| crystal | symmetry | method | remark | mixing energy relative to Co2CuAl and Co2AgAl in the I4/mmm structure [meV per atom] |
|---|---|---|---|---|
| Co4CuAgAl2 | Cmmm | EAM (force field) | doubtful: the cell and its end members may not have kept one structure | 10.33 |